Computed values

gas-phase reaction Zn(NEtMe)2 → Zn(NHMe)(NEtMe) + C2H4 by CCSD(T)//PBE0-D3(BJ) (remark: not checked against measurements) → single-step barrier height in enthalpy at 298 K 264.2 kJ/mol
gas-phase reaction SiPh(OMe)3 + H2O → Si(OH)(OMe)3 + C6H6 by PBE0-D3(BJ) (remark: not checked against measurements; the barrier from the reactants' complex may be much higher) → enthalpy of activation at 298 K (one step, relative to separated reactants) 138.8 kJ/mol, entropy of activation at 298 K and 1 bar (elementary step, from separated reactants) -176 J/(mol K)
gas-phase reaction SiMe(NMe2)3 → SiHMe(NMe2)2 + MeN=CH2 by r2SCAN-D4//PBE0-D3(BJ) (remark: not checked against measurements) → single-step barrier height in enthalpy at 298 K 312.9 kJ/mol
the gas-phase ligand exchange SiHCl3 + TiCl4 → SiCl4 + TiHCl3 by CCSD(T)//ωB97X-D3(BJ) (remark: not checked against measurements; its basis overbinds saddles with such heavy atoms, so the barrier is probably too low) → activation enthalpy ΔH‡ at 298 K for the singlet pathway from isolated reactants 126.3 kJ/mol
Nb(CH3)3Cl + HCl abstraction channel of the gas-phase H + Nb(CH3)3Cl2 reaction by PW6B95-D3(BJ)//ωB97X-D3(BJ) (remark: the same calculation in ωB97M-V missed its lab check on activation energies) → enthalpy barrier at 298 K with respect to the free reactants on the doublet potential energy surface 17.4 kJ/mol
gas-phase reaction Sn(vinyl)4 → SnH(vinyl)3 + C2H2 by CCSD(T)//PBE0-D3(BJ) (remark: not checked against measurements) → single-step barrier height in enthalpy at 298 K 337.4 kJ/mol
gas-phase reaction BiCl3 + H2O → BiCl2(OH) + HCl by CCSD(T)//PBE0-D3(BJ) (remark: not checked against measurements; the saddle lies below the separated products; the barrier from the reactants' complex may be much higher) → enthalpy of activation at 298 K (one step, relative to separated reactants) 38.8 kJ/mol
the gas-phase reaction SiH2Me2 + NH3 → SiH2Me(NH2) + CH4 by PBE0-D3(BJ) (remark: not checked against measurements; the barrier from the reactants' complex may be much higher) → enthalpy of activation at 298 K (one step, relative to separated reactants) 193.7 kJ/mol, entropy of activation at 298 K and 1 bar (elementary step, from separated reactants) -134 J/(mol K)
gas-phase reaction GeMe3(nPr) → GeHMe3 + propene by PBE0-D3(BJ) (remark: not checked against measurements) → single-step barrier height in enthalpy at 298 K 365.1 kJ/mol, STS − S_reactants at 298 K and 1 bar, single step 0 J/(mol K)
gas-phase reaction V(tBu)4 → VH(tBu)3 + Me2C=CH2 by r2SCAN-D4//PBE0-D3(BJ) (remark: not checked against measurements) → single-step barrier height in enthalpy at 298 K 136.6 kJ/mol
the gas-phase reaction CH2CCHC(CH2)OH → CH2CCCCH2 + H2O by RPBE//PBE0-D3(BJ) (remark: the same calculation in ωB97M-V missed its lab check on main-group barriers) → activation enthalpy of an individual reaction step at 298 K 288.2 kJ/mol
gas-phase reaction (CH3)2NNH2 → CH3NCH2 + NH3 by ωB97M-V//PBE0-D3(BJ) (remark: this method missed its lab check on main-group barriers) → activation enthalpy of an individual reaction step at 298 K 291.8 kJ/mol
gas-phase reaction MoCpH(CO)3 + NH3 → MoCp(NH2)(CO)3 + H2 by CCSD(T)//PBE0-D3(BJ) (remark: not checked against measurements; the barrier from the reactants' complex may be much higher) → enthalpy of activation at 298 K (one step, relative to separated reactants) 274.1 kJ/mol
homogeneous gas-phase protolytic reaction between Rh(CH2CHCH2)(CO)2 and CH3OH producing Rh(CH3O)(CO)2 and CH3CHCH2 by r2SCAN-D4//ωB97X-D3(BJ) (remark: the same calculation in ωB97M-V missed its lab check on activation energies; the saddle lies below the separated products) → activation enthalpy ΔH‡ at 298 K for the singlet pathway from isolated reactants 27.6 kJ/mol
gas-phase reaction TiCp2Cl2 + SiH4 → TiCp2HCl + SiH3Cl by ωB97M(2)//PBE0-D3(BJ) (remark: not checked against measurements) → enthalpy of activation at 298 K (one step, relative to separated reactants) 121.8 kJ/mol
gas-phase reaction NbO(OtBu)3 → NbO(OH)(OtBu)2 + Me2C=CH2 by ωB97M-V//PBE0-D3(BJ) (remark: not checked against measurements) → single-step barrier height in enthalpy at 298 K 218.8 kJ/mol, one-step free-energy barrier, ΔG‡, at T = 298 K and p = 1 bar 211 kJ/mol, one-step free-energy barrier, ΔG‡, at T = 500 K and p = 1 bar 205 kJ/mol, one-step free-energy barrier, ΔG‡, at T = 700 K and p = 1 bar 200 kJ/mol